Calculated properties

formula, system, method, remark, result
HCOOH(ads) → CHOH(ads) + O(ads) on Mo(110) at a CH2CHCH2 precoverage of 2.7 nm⁻², 1.12 nm² of surface per periodic cell, harmonic transition-state theory on rev-vdW-DF2, this method missed its lab check on clean surfaces' barriers; an adsorbed state may be short-lived, base-10 logarithm of the per-site reverse rate constant in s⁻¹ at 300 °C and unit coverages -1.9
the reaction SiH3CH3* → CH3* + SiH3* on Si-terminated MnP-type RhSi(011) (axes b < a < c) precovered with 4.4 CH2CHCH2 per nm², 1.58 nm² cell, harmonic transition-state theory on RPBE//rev-vdW-DF2, "the layer rearranges into a higher form than its reference, and a lower one may exist; the barrier may be too high, as the path starts above the reactants' lowest state", base-10 logarithm of the per-site reverse rate constant in s⁻¹ at 300 °C and unit coverages -31.6
decomposition of CH3CH2I* to CH2CH2I* + H* over Rh(111) in the presence of coadsorbed cyclopentadienyl (Cp) at 1.9 nm⁻², 1.57 nm² of surface per periodic cell, harmonic transition-state theory on r2SCAN+rVV10//rev-vdW-DF2, "the same calculation in rev-vdW-DF2 missed its lab check on clean surfaces' barriers; an adsorbed state may be short-lived; only an estimate, as no saddle converged; the slab's lower magnetic state isn't used; further bonds break past the saddle", base-10 logarithm of the per-site reverse rate constant in s⁻¹ at 300 °C and unit coverages 7.5
the reaction Al(CH3)3* → Al(CH3)2* + CH3* on Al/Ni-terminated NiAl(110) precovered with 3.0 (EtCp) per nm², 1.64 nm² cell, harmonic transition-state theory on r2SCAN+rVV10//rev-vdW-DF2, "the same calculation in rev-vdW-DF2 missed its lab check on clean surfaces' barriers; the saddle has no imaginary mode on a rigid slab; the layer rearranges into a higher form than its reference, and a lower one may exist", base-10 logarithm of the per-site reverse rate constant in s⁻¹ at 300 °C and unit coverages 8.2
dissociation of adsorbed HCN into adsorbed CH and N on the Si/Ti-terminated Ti5Si3(0001) surface, -, harmonic transition-state theory on optB88-vdW//rev-vdW-DF2, the same calculation in rev-vdW-DF2 missed its lab check on barriers; the program warned about an electronic state; an adsorbed atom has sunk below the surface, base-10 logarithm of the per-site reverse rate constant in s⁻¹ at 300 °C and unit coverages -20.8
reaction Al(acac)I2* → AlI2* + acac* on Al/Cu-terminated θ-CuAl2(101), acac: acetylacetonate, harmonic transition-state theory on r2SCAN+rVV10//rev-vdW-DF2, "the same calculation in rev-vdW-DF2 missed its lab check on barriers; the path may rise further; a lower minimum than the products' lies just after the saddle; only an estimate, as no saddle converged", base-10 logarithm of the per-site reverse rate constant in s⁻¹ at 300 °C and unit coverages 11.4
"SiH2Cl2* → SiHCl2* + H* on F-precovered, Si-terminated Mo3Si(110) (14.8 F/nm²)", 1.35 nm² of surface per periodic cell, harmonic transition-state theory on RPBE//rev-vdW-DF2, "the surface itself rearranges; the layer rearranges into a higher form than its reference, and a lower one may exist; the layer rearranges into a lower form than its reference; the layer has a lower arrangement that the search missed; counts from the reactant's rearranged layer; may include a further rebuilding of the surface", base-10 logarithm of the per-site reverse rate constant in s⁻¹ at 300 °C and unit coverages 1.6
the reaction SiHI3* → SiI3* + H* on Si-terminated C49-TiSi2(021) (axes a < c < b), -, harmonic transition-state theory on rev-vdW-DF2, this method missed its lab check on barriers; the surface itself rearranges; an adsorbate has partly split, base-10 logarithm of the per-site reverse rate constant in s⁻¹ at 300 °C and unit coverages 0.7
the reaction Hf(NH3)I2* → Hf(NH3)I* + I* on Hf/N-terminated HfN(100), -, harmonic transition-state theory on r2SCAN+rVV10//rev-vdW-DF2, the same calculation in rev-vdW-DF2 missed its lab check on barriers; a lower minimum than the products' lies just after the saddle, base-10 logarithm of the per-site reverse rate constant in s⁻¹ at 300 °C and unit coverages 10.9
AlH(CH3)2* → AlH(CH3)* + CH3* on Cl-precovered (7.8 nm⁻²) Al/Ir-terminated IrAl(110), 1.02 nm² of surface per periodic cell, harmonic transition-state theory on optB88-vdW//rev-vdW-DF2, "the same calculation in rev-vdW-DF2 missed its lab check on clean surfaces' barriers; the layer rearranges into a higher form than its reference, and a lower one may exist; the saddle has no imaginary mode on a rigid slab; the surface itself rearranges; the barrier may be too low, as DFT didn't follow the whole path", base-10 logarithm of the per-site reverse rate constant in s⁻¹ at 300 °C and unit coverages 4.5
the reaction SiH2Cl2* → SiHCl2* + H* on Si-terminated IrSi(011) (axes b < a < c) precovered with 8.9 Cl per nm², 1.57 nm² cell, harmonic transition-state theory on RPBE//rev-vdW-DF2, "the layer rearranges into a higher form than its reference, and a lower one may exist; an adsorbed state may be short-lived", base-10 logarithm of the per-site reverse rate constant in s⁻¹ at 300 °C and unit coverages 2.0
the reaction cyclo[C(CH3)(NCH3)N(CH3)Si]* → SiN(C(CH3)(NCH3))(CH3)* on Ni(111), -, harmonic transition-state theory on optB88-vdW//rev-vdW-DF2, the same calculation in rev-vdW-DF2 missed its lab check on barriers; the saddle has no imaginary mode on a rigid slab, lg(k_rev/s⁻¹) at 300 °C 6.7
dissociation of SiH3N(C(CH3)(NCH(CH3)2))(CH(CH3)2)* into SiH2N(C(CH3)(NCH(CH3)2))(CH(CH3)2)* and H* on the Cu(111) surface, -, harmonic transition-state theory on optB88-vdW//rev-vdW-DF2, the same calculation in rev-vdW-DF2 missed its lab check on barriers, base-10 logarithm of the per-site reverse rate constant in s⁻¹ at 300 °C and unit coverages 7.3; common logarithm of the reaction probability per molecule striking the surface from the gas at 300 °C 0.0
C2H2* dissociation to CHC* and H* on the Al/Rh-terminated RhAl(110) surface at a preadsorbed Al coverage of 15.8 nm⁻², 1.01 nm² of surface per periodic cell, harmonic transition-state theory on rev-vdW-DF2, this method missed its lab check on clean surfaces' barriers; the surface itself rearranges; an adsorbed state may be short-lived, base-10 logarithm of the per-site reverse rate constant in s⁻¹ at 300 °C and unit coverages 5.1
elementary step H2(ads) + Cl(ads) → HCl(ads) + H(ads) on Co/Si-terminated CoSi(100) at a precoverage of 8.5 Cl nm⁻², 1.17 nm² of surface per periodic cell, harmonic transition-state theory on r2SCAN+rVV10//rev-vdW-DF2, "the same calculation in rev-vdW-DF2 missed its lab check on clean surfaces' barriers; the surface itself rearranges; the barrier may be too high, as the path starts above the reactants' lowest state; the slab's lower magnetic state isn't used", base-10 logarithm of the per-site reverse rate constant in s⁻¹ at 300 °C and unit coverages -0.5
reaction WH2Cp2* + H* → WH2(Cp)* + CpH* on W(110), -, harmonic transition-state theory on rev-vdW-DF2, "this method missed its lab check on barriers; the saddle is only one stage's, and another may be higher; the barrier may be far too high, as the path may not begin at the reactant's lowest pose; DFT didn't follow the whole path", base-10 logarithm of the per-site reverse rate constant in s⁻¹ at 300 °C and unit coverages 3.1
SiH2I2* → SiHI2* + H* on the Ni-terminated (100) surface of δ-Ni2Si (b < a < c setting) with 5.7 CO/nm² preadsorbed, 1.05 nm² of surface per periodic cell, harmonic transition-state theory on optB88-vdW//rev-vdW-DF2, "the same calculation in rev-vdW-DF2 missed its lab check on clean surfaces' barriers; the layer rearranges into a higher form than its reference, and a lower one may exist; no saddle was found on the path", "base-10 logarithm of the per-site reverse rate constant in s⁻¹ at 300 °C and unit coverages 11.3; log10(sr) at 300 °C, with sr the reactive sticking coefficient without blocking by the layer 0.0"
the reaction SiH2I2* → SiHI2* + H* on Si-terminated NiSi2(111) precovered with 5.2 CH2CHCH2 per nm², 1.15 nm² cell, harmonic transition-state theory on RPBE//rev-vdW-DF2, "the surface itself rearranges; the layer rearranges into a higher form than its reference, and a lower one may exist; the layer has a lower arrangement that the search missed; the search may have missed a lower arrangement of the layer; the barrier may be too low, as DFT didn't follow the whole path", base-10 logarithm of the per-site reverse rate constant in s⁻¹ at 300 °C and unit coverages 8.6
the reaction cyclo[CH2CH2CH2CH2CH2]* → cyclo[CH2CH2CH2CH2CH]* + H* on Al-terminated D023-ZrAl3(110), -, harmonic transition-state theory on RPBE//rev-vdW-DF2, -, base-10 logarithm of the per-site reverse rate constant in s⁻¹ at 300 °C and unit coverages 4.3; common logarithm of the reaction probability per molecule striking the surface from the gas at 300 °C -16.7
N2H4* + F* → NH2NH* + HF* on Ir(211) predosed to 12.8 F per nm², 1.09 nm² of surface per periodic cell, harmonic transition-state theory on optB88-vdW//rev-vdW-DF2, "the same calculation in rev-vdW-DF2 missed its lab check on clean surfaces' barriers; the layer rearranges into a higher form than its reference, and a lower one may exist; an adsorbed state may be short-lived", base-10 logarithm of the per-site reverse rate constant in s⁻¹ at 300 °C and unit coverages 6.1
reaction [CH3][N]1[SiH]2[N]([CH3])[C]12[CH3]* → [CH3][N]1[Si]2[N]([CH3])[C]12[CH3]* + H* on Ni/Si-terminated NiSi(010) (axes b < a < c), -, harmonic transition-state theory on rev-vdW-DF2, this method missed its lab check on barriers; it probably has a faster way to split, base-10 logarithm of the per-site reverse rate constant in s⁻¹ at 300 °C and unit coverages 8.1; common logarithm of the reaction probability per molecule striking the surface from the gas at 300 °C 0.0
HCOOH(ads) → CHOH(ads) + O(ads) on Me-amd-precovered (3.1 nm⁻²) Ru(0001), "1.59 nm² cell, Me-amd: N,N'-dimethylacetamidinate", harmonic transition-state theory on r2SCAN+rVV10//rev-vdW-DF2, the same calculation in rev-vdW-DF2 missed its lab check on clean surfaces' barriers; an adsorbed state may be short-lived, base-10 logarithm of the per-site reverse rate constant in s⁻¹ at 300 °C and unit coverages -1.1
"SiH4* → SiH3* + H* step on PtSi(011) with Si termination, axes b < a < c, and 17.7 Pt per nm² preadsorbed", 1.58 nm² of surface per periodic cell, harmonic transition-state theory on RPBE//rev-vdW-DF2, a bond is so stretched that an adsorbate may be little more than its pieces; the saddle has no imaginary mode on a rigid slab, base-10 logarithm of the per-site reverse rate constant in s⁻¹ at 300 °C and unit coverages -2.7
the reaction Si2H6* → 2 SiH3* on Ru/Si-terminated CsCl-type RuSi(110) precovered with 2.1 tmm per nm², "0.97 nm² cell, tmm: trimethylenemethane", harmonic transition-state theory on RPBE//rev-vdW-DF2, -, "base-10 logarithm of the per-site reverse rate constant in s⁻¹ at 300 °C and unit coverages 0.2; log10(sr) at 300 °C, with sr the reactive sticking coefficient without blocking by the layer -1.3"